DFT results

The (130) surface of BaMg2Pd (space group Cmcm) was studied in r2SCAN, where its surface formation energy equals 0.64 J/m2.